First-principles data

Within r2SCAN+D3(BJ), a sheet of HfVSnS6 (space group Cm) (1 layer) is found to have an electron affinity of 6.1 eV.
the (0 0 1) orthorhombic TaNb11 surface (space group Immm, #71) (film thickness 9.8 Å) was studied in r2SCAN+SOC, where its work function equals 3.5 eV.